We ran PBEsol+DMFT on TiAu₂ (I4/mmm) ([100] axis strained by +2.4%, remaining dimensions unchanged) and found that its largest lasting moment of a d shell in the paramagnet is 0.439 μB, its largest instantaneous moment of a d shell is 1.692 μB and its mass enhancement of the quasiparticles is 1.507.
We ran PBEsol+DMFT on HfTiSn2C4 (P3m1) and found that its largest lasting moment of a d shell in the paramagnet is 0.043 μB and its largest instantaneous moment of a d shell is 1.447 μB.
We ran PBEsol+DMFT on Y₂VFeO₂Se₄ (C2/m) and found that its largest lasting moment of a d shell in the paramagnet is 2.092 μB and its largest instantaneous moment of a d shell is 2.404 μB.
We ran PBEsol+DMFT on PtIr₂Cu (P4/mmm) and found that its largest lasting moment of a d shell in the paramagnet is 0.008 μB, its largest instantaneous moment of a d shell is 0.421 μB and its mass enhancement of the quasiparticles is 1.002.
When Ta₂NbRu (P4/mmm) is calculated with PBEsol+DMFT, the largest lasting moment of a d shell in the paramagnet is 0.076 μB, the largest instantaneous moment of a d shell is 1.709 μB and the mass enhancement of the quasiparticles is 1.065.
When MoHf2S6 (R-3) is calculated with PBEsol+DMFT, the largest lasting moment of a d shell in the paramagnet is 1.560 μB and the largest instantaneous moment of a d shell is 2.243 μB.
When TiWC (Pmn2₁) is calculated with PBEsol+DMFT, the largest lasting moment of a d shell in the paramagnet is 0.045 μB, the largest instantaneous moment of a d shell is 1.558 μB and the mass enhancement of the quasiparticles is 1.057.
We ran PBEsol+DMFT on FeNi₄ (Immm) and found that its largest lasting moment of a d shell in the paramagnet is 2.386 μB and its largest instantaneous moment of a d shell is 2.674 μB.